Simulation summary

compound, symmetry, theory, mean Bader atomic volume of potassium [Å^3], mean Bader atomic volume of cobalt [Å^3], mean Bader atomic volume of hydrogen [Å^3]
K₃CoH₆, Pnma, r2SCAN meta-GGA, 22.1, 11.8, 11.3